hybrid DFT (HSE06) gives a substitutional hafnium impurity at the aluminum site paired with a vacancy on the aluminum sublattice in corundum (Al₂O₃) (charge -1, spin 1/2, about C1 symmetry, nucleus: O with 3 Al at 1.76 to 1.84 Å, 2.7 Å from the atom with the most spin) a principal ¹⁷O hyperfine value (smallest in size) of 0.13 MHz, a principal ¹⁷O hyperfine value (middle in size) of 0.17 MHz, a principal ¹⁷O hyperfine value (largest in size) of -12.4 MHz and a core-polarization part of the isotropic ¹⁷O hyperfine coupling of 3.13 MHz.
RPBE ΔSCF on r²SCAN+rVV10 geometries predicts that a Br atom (bonded to Ti, and to 3 Rh of the surface) of intact adsorbed TiBr4 on adsorbate-free Rh(111) (coverage 1.01 per nm²) (remark: not checked against measurements; partly dissociated, with a bond stretched by over 18%) has a core-level Br 3d5/2 binding-energy shift (relative to Br bonded to Ti in gaseous TiBr4, after adding the adsorbate-free surface's work function) of -1.94 eV.
HSE06 on r²SCAN+rVV10 geometries predicts that Ruddlesden-Popper Sr5Ti4O13 with 2 La for Sr and 2 Al for Ti in 2 formula units (lowest arrangement found, stress-free, space group P-1) (remark: not checked against measurements; its symmetry isn't settled) has a computed band gap of 3.45 eV.
RPBE predicts that diffusion of the pair of substitutional Cl and a vacancy on Si sites along the (110) twin boundary in MnP-type NiSi (remark: not checked against measurements) has a segregation energy from the same defect in bulk NiSi (negative if bound) of -1.14 eV.
r²SCAN+rVV10 predicts that the etch step (*Si)2(*SiF)SiF + CF3(g) → (*Si)2SiF(CF3) + *SiF• (CF3• breaking the Si-Si dimer bond) on (100) silicon with a 2×1 dimer reconstruction and every dimer atom singly F-terminated (1.18 nm² cell) has a length of the new Si-C bond in the product of 1.96 Å.
ωB97M-V/SMD//B3LYP-D4 predicts that the aqueous oxidation of the Si-Si bond of SiF3-SiF3 (a cluster model of silicon) by peracetic acid (3 further explicit waters, etchant at 1 mol/L, multistep oxidation) (remark: this method missed its lab check) has a Gibbs energy of the reactant complex relative to the separated reactants (25 °C) of -2.8 kJ/mol, a Gibbs energy of the first transition state relative to the separated reactants (Si-O forms, 25 °C) of -1.2 kJ/mol, a Gibbs energy of the first intermediate relative to the separated reactants (with the bond whole, 25 °C) of -17.5 kJ/mol, a Gibbs energy of the second transition state relative to the separated reactants (Si-O forms, 25 °C) of 0.2 kJ/mol, a Gibbs energy of the second intermediate relative to the separated reactants (with the bond whole, 25 °C) of -10.9 kJ/mol and a Gibbs energy of the third intermediate relative to the separated reactants (with the bond whole, 25 °C) of -7.0 kJ/mol.
rev-vdW-DF2 with HSE06 band edges predicts that a substitutional strontium impurity at the lead site in Pb₂ZrTiO₆ (R3m) (on the 3a site with 9 O neighbours at a mean 2.77 Å, with the pure elements as reservoirs) (remark: a lower state may be missing; not checked against measurements) has a formation energy with Fermi level in mid gap of -4.23 eV and a most stable charge with Fermi level in mid gap of 0.00 e.
DFT (r2SCAN) gives an O atom (bonded to 1 In and 2 Ga; 2.91 Å from the defect) at an O vacancy holding one H (charge +1; as H on metal; the missing O was bonded to 1 In and 2 Ga; nearest metals Ga at 1.8 Å, Ga at 1.9 Å, In at 2.1 Å, Ga at 3.0 Å and Ga at 3.3 Å) in amorphous indium gallium oxide with an atomic In:Ga ratio of 1:2 (remark: such values missed their lab check; a learned potential made the glass) a quadrupole coupling C_Q of ¹⁷O of 6.14 MHz and a field-gradient asymmetry η of 0.30.
DFT (r2SCAN) predicts that a Zn atom (bonded to 4 O; 2.60 Å from the defect) at two interstitial H from a split H2 (charge 0; as one H on metal and a hydroxyl; the metals nearest to either H are Zn at 1.6 Å, Zn at 1.7 Å, In at 2.6 Å, Zn at 2.6 Å and In at 2.6 Å) in amorphous indium zinc oxide with an atomic In:Zn ratio of 2:1 (remark: such values missed their lab check; a learned potential made the glass) has a quadrupole coupling C_Q of ⁶⁷Zn of 28.9 MHz and a field-gradient asymmetry η of 0.39.
DFT (r2SCAN) predicts that a free-standing 0.44 nm diameter [0001] nanowire of Pt2Al3 (P-3m1) (5 atoms per repeat, as Al3Pt2) (remark: this method missed its lab check on elements' work functions) has a work function of 4.40 eV.
r²SCAN+rVV10 predicts that a surface O atom (bonded to 2 Zn, and to Mo of the adsorbate; 1.8 Å below the adsorbate-free surface's top heavy atom) beside intact adsorbed MoO2Cl2 on fluorinated wurtzite ZnO(101̄0) slab, 11.9 F per nm² (coverage 0.75 per nm²) (remark: the surface is metastable, as it has a lower form; partly dissociated, with a bond stretched by over 18%; at best metastable, as a reacted form is lower; a bond of the surface opens) has a bond length O-Zn of 1.93 Å and a bond length O-Mo (to the adsorbate) of 1.91 Å.
r²SCAN+rVV10 predicts that diamond(100)-(2×1), with one H on each dimer atom, after adsorbing 2.0 HF per nm² (1.01 nm² cell) (remark: a rebuilt layer, which a real surface needn't reach) has a mean Bader charge (added F bonded to 1 C) of -0.69 e and a mean F-C bond length (added F bonded to 1 C) of 1.432 Å.
PBEsol ΔSCF on r²SCAN+rVV10 geometries gives a Cl atom (bonded to 3 La of the surface) of reacted Cl2 (split into 2 × Cl (on La)) on hydroxylated (0001) slab of hexagonal La₂O₃ (OH coverage: 10.0 nm⁻²) (coverage 0.83 per nm²) (remark: not checked against measurements; one of several forms of this termination; the surface is metastable, as it has a lower form; other products may be lower; a little less sure, as it converged slowly) a core-level Cl 2p3/2 binding-energy shift (relative to Cl bonded to Cl in gaseous Cl2) of -5.83 eV.
RPBE gives F on an interstitial site of the Al-terminated θ-CuAl₂(001) / N-terminated WC-type TaN(0001) coincidence interface (one solute atom per 1.08 nm², matched at 3:15 surface cells, rotated by 15°, TaN strained by 0.1% and -3.7%) (remark: the same calculation in r2SCAN missed its lab check; an idealized interface, with no sites tried inside the TaN; it's nearly two separate defects in one place; the fracture surfaces are metastable; the conductor would break within itself first) a Rice-Wang change in the work of separation per solute atom (negative if embrittling) (solute on the CuAl2 fracture surface) of -0.83 eV.
CCSD(T)//ωB97X-D3(BJ) predicts that the gas-phase dissociative electron attachment e⁻ + SiF3(NEt2) → SiF2(NEt2) + F⁻ (remark: not checked against measurements) has a thermochemical threshold energy at 0 K of 3.71 eV.
r²SCAN+rVV10 gives one Ar atom in amorphous GeO2 (at one cell's bottleneck, in a ring of 8 Ge and 8 O atoms, centred 2.09 Å from the nearest atom of the undisturbed glass, closest contact Ar to O 2.60 Å, at the transition state) (remark: a learned potential made the glass) a Bader charge of Ar of 0.00 e, a largest displacement of an atom of the glass of 0.67 Å and a strain energy of the glass of 0.54 eV.